Computed values

- transition state of the gas-phase protolysis RhCp(CO)2 + CH3SH → Rh(CH3S)(CO)2 + CpH, singlet reaction channel: ωB97X-D3(BJ) absolute value of the imaginary frequency 930 1/cm, q_Hirshfeld (first reactant fragment) 0.00 e
- transition state of the gas-phase reaction HfCp2Cl2 + cyclo[OSiH2OSiH2OSiH2] → Hf(OSiH2OSiH2OSiH2(cyclo[CHCHCHCHCH]))CpCl2, singlet path; second reactant: a molecular model of a siloxane ring of three Si; surface modeled: silica: ωB97X-D3(BJ) (remark: another of the model's groups binds in the highest saddle, which may lie too low) absolute value of the imaginary frequency 122 1/cm, d(Hf–Si) of the additional bond between the reactants 2.95 Å, order of the additional hafnium-silicon bond between the two reacting species from Mayer analysis 0.22, d(Hf–H) of the additional bond between the reactants 2.18 Å, order of the additional hafnium-hydrogen bond between the two reacting species from Mayer analysis 0.21, d(C–Si) of the additional bond between the reactants 2.41 Å
- the transition state of the gas-phase protolysis MoBr4 + HN(CH3)2 → Mo(N(CH3)2)Br3 + HBr, triplet path: ωB97X-D3(BJ) absolute value of the imaginary frequency 680 1/cm, q_Hirshfeld (first reactant fragment) -0.17 e, net unpaired spin population on the atoms from the first reactant 1.92
- the transition state of the gas-phase ligand exchange MoOCl4 + In(CH3)3 → MoO(CH3)Cl3 + In(CH3)2Cl, singlet path: ωB97X-D3(BJ) absolute value of the imaginary frequency 77 1/cm, q_Hirshfeld (first reactant fragment) 0.12 e
- transition state of the gas-phase protolysis Pt(CH3)2(cod) + HN(CH3)2 → Pt(N(CH3)2)(CH3)(cod) + CH4, singlet path; cod: 1,5-cyclooctadiene: ωB97X-D3(BJ) absolute value of the imaginary frequency 1586 1/cm, d(Pt–H) of the additional bond between the reactants 2.05 Å, order of the additional platinum-hydrogen bond between the two reacting species from Mayer analysis 0.12, q_Hirshfeld (first reactant fragment) 0.11 e
- the transition state in the aqueous cleavage of the Y-O bond of Y(OH)2(H2O)-OSi(OH)3 (a cluster model of a silicate of Y) by water, 3 further explicit waters, in pure water, hydrolysis; at this point: Y-O breaks: B3LYP-D4/C-PCM absolute value of the imaginary frequency 93 1/cm
- ReF6 + TiCl4 → ReClF5 + TiCl3F TS (ligand exchange, gas phase), doublet path, step 1 of 2: ωB97X-D3(BJ) absolute value of the imaginary frequency 110 1/cm, q_Hirshfeld (first reactant fragment) 0.00 e, net unpaired spin population on the atoms from the first reactant 1.00
- transition state of the gas-phase reaction MoH2Cp2 + cyclo[CH2SiH2CH2SiH2] → MoH(CH2SiH2CH2SiH3)Cp2, singlet path; second reactant: a molecular model of a carbosilane ring of two Si; surface modeled: a low-k organosilicate: ωB97X-D3(BJ) absolute value of the imaginary frequency 401 1/cm, d(Mo–Si) of the additional bond between the reactants 3.38 Å, order of the additional molybdenum-silicon bond between the two reacting species from Mayer analysis 0.18, q_Hirshfeld (first reactant fragment) 0.49 e
- TS2 for Hf–O bond cleavage in Hf(OH)3-OHf(OH)3 (HfO2 cluster model) by aqueous HF2⁻, no further explicit waters, etchant at 1 mol/L, a path on which the metal first binds the new group; at this point: Hf-F forms: B3LYP-D4/C-PCM absolute value of the imaginary frequency 96 1/cm
- MoO(CH3O)Cl3 + CH3OH → MoO(CH3O)2Cl2 + HCl protolysis transition state in the gas phase, singlet reaction channel: ωB97X-D3(BJ) absolute value of the imaginary frequency 766 1/cm, q_Hirshfeld (first reactant fragment) -0.05 e
- Y(OH)2(H2O)-OY(OH)2(H2O) (Y2O3 cluster model) + HF + H3O⁺ at TS1 of aqueous Y-O bond cleavage, 3 further explicit waters, etchant at 1 mol/L, its parts already together, a path on which the metal first binds the new group; at this point: Y-F forms: B3LYP-D4/C-PCM absolute value of the imaginary frequency 95 1/cm
- Ta(OH)3I2 + H2O → Ta(OH)4I + HI protolysis transition state in the gas phase, reaction step 1 of 2 on the singlet potential energy surface: ωB97X-D3(BJ) absolute value of the imaginary frequency 76 1/cm, q_Hirshfeld (first reactant fragment) -0.14 e
- transition state in the aqueous cleavage of the In-O bond of In(OH)2(H2O)-OIn(OH)2(H2O) (a cluster model of In2O3) by water (helped by NH3), 3 further explicit waters, etchant at 1 mol/L, hydrolysis; at this point: In-O breaks: B3LYP-D4/C-PCM absolute value of the imaginary frequency 111 1/cm
- second transition structure along the aqueous reaction pathway for F⁻-mediated In–N scission in InN modeled as an In(OH)2(H2O)-NHIn(OH)2(H2O) cluster, 3 further explicit waters, etchant at 1 mol/L, a path on which the metal first binds the new group; at this point: In-N breaks: B3LYP-D4/C-PCM absolute value of the imaginary frequency 148 1/cm
- the transition state of the gas-phase ligand exchange WO2(C2H5)Cl + Zn(C2H5)2 → WO2(C2H5)2 + Zn(C2H5)Cl, singlet path: ωB97X-D3(BJ) absolute value of the imaginary frequency 29 1/cm, d(O–Zn) of the additional bond between the reactants 1.84 Å, order of the additional oxygen-zinc bond between the two reacting species from Mayer analysis 0.70, q_Hirshfeld (first reactant fragment) -0.33 e
- transition state of the gas-phase protolysis Ru(CH3)Cp(CO)2 + HBr → RuCpBr(CO)2 + CH4, reaction step 1 of 2 on the singlet potential energy surface: ωB97X-D3(BJ) absolute value of the imaginary frequency 1202 1/cm, d(Ru–H) of the additional bond between the reactants 2.04 Å, order of the additional ruthenium-hydrogen bond between the two reacting species from Mayer analysis 0.15, q_Hirshfeld (first reactant fragment) 0.39 e
- the transition state of the gas-phase protolysis W(CH3)5(OH) + H2O → W(CH3)4(OH)2 + CH4, singlet path: ωB97X-D3(BJ) absolute value of the imaginary frequency 1259 1/cm, q_Hirshfeld (first reactant fragment) 0.04 e
- transition state of the gas-phase protolysis W((CH3)3CN)2(N(CH3)2)2 + CH3OH → W((CH3)3CN)2(N(CH3)2)(CH3O) + HN(CH3)2, singlet reaction channel: ωB97X-D3(BJ) absolute value of the imaginary frequency 494 1/cm, q_Hirshfeld (first reactant fragment) 0.01 e